When La2RhIrAl4 (space group No. 38) is calculated with DFT (r2SCAN), the La 5d PDOS at E_F (states/eV/La atom) is 0.89, the La 4f PDOS at E_F (states/eV/La atom) is 0.076, the Rh 4d PDOS at E_F (states/eV/Rh atom) is 0.31, the Ir 5d PDOS at E_F (states/eV/Ir atom) is 0.36 and the Al 3p PDOS at E_F (states/eV/Al atom) is 0.44. We ran DFT (r2SCAN) on TiCu4In (space group No. 216) and found that its elastic constant C11 is 196 GPa, its elastic constant C12 is 106 GPa and its elastic constant C44 is 69.1 GPa. We ran DFT (r2SCAN) on Ag5Au4Ga (space group No. 2) and found that its distance between the nearest gold and gallium atoms is 2.79 Å and its minimum Ag–Ag interatomic distance is 2.84 Å. We ran DFT (r2SCAN) on LiBa2Ge3 (space group Fddd) and found that its volume is 28.1 A^3/atom. We ran r²SCAN with spin–orbit coupling on Co3PtAl4 (space group P4/mmm) and found that its orbital moment of Pt for a-axis magnetisation is 0.022 μ_B and its μ_orb of Pt (spins ∥ b) is 0.012 μ_B. We ran r²SCAN+rVV10 on CuF3 (space group C2/m) and found that its in-plane effective electron mass m*_e,∥ is 6.3 mₑ, its DOS effective mass m_d* of the conduction band is 13 mₑ, its N_C (300 K) is 1.2e+21 per cm³, its energy of the next same-spin conduction band above the lowest conduction band is 0.03 eV, its valence-band hole effective mass is 12 mₑ and its intralayer hole effective mass is 8.2 mₑ. When KNa2YSi6O15 (space group Imma) is calculated with DFT (r2SCAN), the K 3p orbital occupancy per atom is 6.0, the occupied K 3p band centre relative to the VBM is -11.29 eV, the Y 4d orbital occupancy per atom is 1.1, the occupied Y 4d band centre relative to the VBM is -2.29 eV, the Si 3p orbital occupancy per atom is 0.9 and the occupied Si 3p band centre relative to the VBM is -4.37 eV. When ordered ScCd0.2Zn0.8 (space group No. 123) is calculated with DFT (r2SCAN), the absorption cross section per unit volume of a small sphere in water from 400 to 700 nm is 18 μm²/μm³ and the absorption cross section per unit volume of a small sphere in water from 700 to 1350 nm is 6.8 μm²/μm³.